First-principles data

compound, symmetry, case, functional, remark, result
subsurface interstitial N under the Ni/Si-terminated NiSi(111) surface, -, "axes b < a < c, the most weakly bound atom of an adsorbed layer of 5.2 N atoms/nm² (4 per cell), with the others left on the surface, most stable site 2.15 to 4.3 Å deep", r²SCAN+rVV10 on rescaled rev-vdW-DF2 geometries, "the same calculation in rev-vdW-DF2 missed its lab check on pure metals; the layer reconstructs the surface, and other reconstructions may be lower", relative energy vs. surface N 2.37 eV
β-Si3N4(0001) with 6.0 NH2 and 6.0 NH per nm², -, "N atom (in C4H14N3Ti; bonded to 2 C and Ti; accepting an H bond from N; one of 2 alike) of the adsorbed product of the step N-Ti(NMe2)3* + NH3 → N-Ti(NH2)(NMe2)2* + HNMe2 (earlier: Ti(NMe2)4 binds at N-H and loses NMe2 as HNMe2), coverage 0.67 per nm²", r²SCAN+rVV10, the product may have lower forms, internuclear distance of the nitrogen-carbon bond 1.45 Å; internuclear distance of the nitrogen-titanium bond 1.92 Å; d(H···A) of the H-bond accepted from N 2.37 Å; height above the topmost non-hydrogen atom of the adsorbate-free surface 2.5 Å
interstitial H in amorphous In-Ga oxide (In:Ga = 2:1), -, mean over O sites bonded to 3 In, r2SCAN, a learned potential made the glass; not checked against measurements, "energy relative to the mean O site, charge state +1 -0.32 eV"
"stepped silicon (001)-(2×1) surface, nonrebonded SB edge structure, all other surface sites capped by H", -, "reaction SiH3Cl(g) → SiH2Cl* + H* (dissociative adsorption) at two neighbouring atoms of a step's edge (bare Si and bare Si), in-plane supercell area 4.73 nm²", HSE06-D3(BJ)//r²SCAN+rVV10, not checked against measurements, "ΔE_ads before reaction (negative if bound) -0.44 eV; overall reaction energy, from the separated reactants to the product -2.57 eV"
unsupported (112) nanosheet comprising 8 cationic layers of t-HfO2 (P42/nmc), -, "1 adsorbed H2O per face per 36 Å² surface unit cell, indices based on a 3.6 × 3.6 × 5.2 Å unit cell", r²SCAN+rVV10, not checked against measurements; it may have no barrier to the lower form; sensitive to the arrangement of H; only metastable, "deviation of the cation interplanar spacing d_1,2 from its bulk value (planes indexed from the higher-vacuum-level surface) -8.3 %; deviation of the cation interplanar spacing d_2,3 from its bulk value (planes indexed from the higher-vacuum-level surface) 3.6 %; deviation of the cation interplanar spacing d_3,4 from its bulk value (planes indexed from the higher-vacuum-level surface) 0.6 %; deviation of the cation interplanar spacing d_4,5 from its bulk value (planes indexed from the higher-vacuum-level surface) -0.3 %; deviation of the cation interplanar spacing d_5,6 from its bulk value (planes indexed from the higher-vacuum-level surface) 0.7 %; deviation of the cation interplanar spacing d_6,7 from its bulk value (planes indexed from the higher-vacuum-level surface) 3.8 %"
Mo(CO)4 adsorbed on Mo(321), -, -, optB88-vdW//rev-vdW-DF2, the same calculation in rev-vdW-DF2 missed its lab check, "formation energy relative to Mo(s), CH4(g), H2O(g) and H2(g) 2.74 eV"
bare Cu(111), -, "C atom (bonded to H, O and C) of intact adsorbed MeCHO, coverage 1.14 per nm²", r²SCAN on r²SCAN+rVV10 geometries, -, "Bader charge on C in the ground state 0.95 e; net Bader charge of the core-ionized carbon atom, core-hole charge included -0.20 e; Bader electron gain ΔN of the adsorbate in response to core ionization (overestimates the transferred charge) 1.06"
Hf2Si, I4/mcm, Si vacancy, PBEsol + dilute-defect thermodynamics with r²SCAN vibrations, the same calculation in r2SCAN missed its lab check on diffusion in compounds, "base-10 logarithm of the equilibrium number of defects per lattice site at 400 °C in the stoichiometric compound -18.4; log10 ceq (per lattice site) at 400 °C, Hf-rich by 0.2 at.% -4.7; log10 ceq (per lattice site) at 400 °C, Si-rich by 0.2 at.% -29.0"
a single Mo adatom on Au(100), -, -, PBEsol, "the same calculation in r2SCAN+rVV10 missed its lab check on metal adatoms; the adatom is metastable, as it's lower once it enters or rearranges the surface; functionals disagree on its spin", ΔE_ads from the free atom (negative = exothermic) -3.653 eV
4-layer stack of BN in Ab Bc Cb Ba stacking, -, "stacking order: bottom → top, anions: uppercase", r²SCAN+rVV10, not checked against measurements, calculated band gap Eg 4.77 eV
gaseous OtBu, -, name: tert-butoxyl radical, binary-encounter-Bethe (BEB) theory on Hartree-Fock orbitals with an ωB97M-V threshold, not checked against measurements, total electron ionization cross section at 70 eV 11.3 Å²; total electron ionization cross section at 100 eV 11.3 Å²; total electron ionization cross section at 200 eV 9.18 Å²; total electron ionization cross section at 500 eV 5.49 Å²; total electron ionization cross section at 1000 eV 3.35 Å²
Ti(CH3CH(CH3)O) adsorbed on Si-terminated C49-TiSi2(021) (axes a < c < b), -, -, rev-vdW-DF2, -, shortest adsorbate-to-substrate Ti–Si bond distance 2.53 Å; d_min(Ti_ads-Ti_surf) 2.88 Å; r(C–C) within the adsorbate 1.52 Å; titanium–oxygen bond length in the adsorbate 1.78 Å; carbon–oxygen bond length in the adsorbate 1.42 Å
gas-phase dissociation MoCl5(NHMe) → MoCl4(NHMe) + Cl, -, -, PBE0-D3(BJ)//ωB97X-D3(BJ), not checked against measurements, bond dissociation energy D_0 1.29 eV
amorphous silicon oxycarbide with 9% C and no H (modelled as Si42C10O64), -, "one Xe atom, at one cell's lowest site, centred 3.45 Å from the nearest atom of the undisturbed glass, closest contact Xe to O 3.46 Å", rev-vdW-DF2 on r²SCAN+rVV10 geometries, not checked against measurements; the glass is a bond-switching model, "E_sol (vs. free gas, < 0 if bound) -0.40 eV"
wurtzite-type AlN with gadolinium substituted on 16.7% of the cation sites, -, "(0001) thin film under +1% biaxial strain, one quasirandom Al40Gd8N48 supercell, monodomain state", LDA, not checked against measurements, "piezoelectric modulus e33 1.99 C/m2; piezoelectric modulus e31 -0.72 C/m2; piezoelectric modulus e15 -0.37 C/m2; thin-film piezoelectric stress constant e31,f (clamped) -1.58 C/m2"
InGaZnO4 (amorphous), -, "24 Zn atoms, non-defective cell, melt-quench realization 5", r2SCAN, not checked against measurements; a learned potential made the glass, one-sigma scatter of initial-state 1s BE shifts among Zn atoms 0.25 eV; minimum initial-state Zn 1s binding energy shift relative to the mean -0.52 eV; largest positive deviation of the initial-state Zn 1s core-electron binding energy (CEBE) from its mean over the atoms 0.74 eV
surface reaction CH2CH(ads) + O(ads) → CH2C(ads) + OH(ads) on Pt(111), -, -, harmonic transition-state theory on RPBE//rev-vdW-DF2, -, "log10 of the site-normalized forward rate constant in s⁻¹ at unit coverages, 200 °C 0.2; log10 of the site-normalized forward rate constant in s⁻¹ at unit coverages, 300 °C 2.5; log10 of the site-normalized forward rate constant in s⁻¹ at unit coverages, 400 °C 4.2; log10 of the reverse rate coefficient in s⁻¹ per surface site at 300 °C, for unit coverages of the reacting species 0.0"
"amorphous MoO3 with 4.1 OH per nm² (a model of molybdenum's native oxide), carrying the product of O-H* + MoO2Cl2 → O-MoO2Cl* + HCl", -, "reaction MoO2Cl* + H2 → MoHOCl(OH)*, in-plane cell area 1.46 nm²", r²SCAN+rVV10, not checked against measurements; one patch of a glass that a learned potential made; the precursor's own reaction is doubtful, transition-state energy relative to the adsorbed state 1.46 eV; ETS − E(separated reactants) 1.42 eV; adsorbed-product state energy with respect to the isolated reactants 0.17 eV
gas-phase dissociation ZnMe(SiH3)⁺ → ZnMe + SiH3⁺, -, -, ωB97M-V//ωB97X-D3(BJ), not checked against measurements, dissociation energy D_0 2.35 eV
gallium phosphide, "F-43m, no. 216", "coherent twin boundary with (111) as the twin plane, rotational twin, εzz = +3% (z normal to the twin plane), with the work term at that fixed stress included", r2SCAN, -, "normal displacement across the fault (positive for expansion) 0.011 Å; potential energy offset for electrons across the fault, cation-face side minus anion-face side -0.003 eV"
gas-phase dissociation SiH2=NH⁺ → SiH2 + NH⁺, -, parent molecule: silanimine, ωB97M-V//ωB97X-D3(BJ), not checked against measurements; a ground state's spin is unsure, dissociation energy D_0 8.91 eV
rhodium, "Fm-3m, no. 225", "exchange of a solute In atom with a neighboring Rh vacancy, hop length 2.69 Å, hop vector (0, 0.5, 0.5) in units of the lattice vectors a, b, c", RPBE + a wind-force scattering model, the same calculation in r2SCAN missed its lab check; its sign is often wrong in transition metals, electron-wind coefficient K = Z*_wind ρ for current along the jump (negative for a push along the electron flow) 47 μΩ-cm
SiCl3F adsorbed on the (111) facet of CoSi2 with Si as the terminating layer, -, -, rev-vdW-DF2, this method missed its lab check on binding energies, free energy of adsorption with harmonic vibrational contributions at 200 °C and 10 Pa 0.82 eV; free energy of adsorption with harmonic vibrational contributions at 300 °C and 10 Pa 1.06 eV; free energy of adsorption with harmonic vibrational contributions at 400 °C and 10 Pa 1.29 eV
two-atom system of uncharged C and Ge in free space, -, "pair energy minus the sum of the isolated-atom energies, lowest state found", scalar-relativistic LDA, not checked against measurements, interatomic potential energy U(r) at r = 1.5 Å -3.334 eV